DFT results

| Formula | System | Theory | Remark | Decimal logarithm of the equilibrium constant K at 25 °C |
|---|---|---|---|---|
| aqueous equilibrium [NbO(OH)4(H2O)]⁻ + C2H2O4 ⇌ [NbO(C2O4)(OH)2(H2O)]⁻ + 2 H2O | ligand, in any protonation state: oxalate | PBE0-D3(BJ)/SMD//B3LYP-D4 with no outer waters | not checked against measurements, and ωB97M-V/SMD's mean absolute error on binding constants is 8.1 log units | 19.5 |